{"compound": "a-SiO2 slab with 4.1 surface OH per nm²", "system": "reaction [C2H5O]* + MoOCl4 → Cl* + [C2H5O]MoOCl3 at a full inhibitor layer of ethanol (bound by EtOH + OH* → C2H5O* + H2O; 3.4 per nm²), less one molecule per cell,, 1.45 nm² periodic slab, gas held at 10 Pa", "method": "transition-state theory on rev-vdW-DF2//r2SCAN+rVV10", "remark": "not checked against measurements; one patch of a glass that a learned potential made; the slab has a lower form; with estimated vibrations", "log10 of the net rate per site in s⁻¹, ignoring competing reactions (250 °C)": -5.9, "log10 of the net rate per site in s⁻¹, ignoring competing reactions (400 °C)": -4.9, "log10 of the net rate per site in s⁻¹, ignoring competing reactions (550 °C)": -4.2}